DFT results

* As₂B₅N₂P [#8], neutral B vacancy (site 4 of 5), 30 atoms per supercell, pure elements as reference: DFT (PBEsol) (remark: doubtful: a reported test of magnetic order or of stability may not show what is said of it) energy of formation 0.38 eV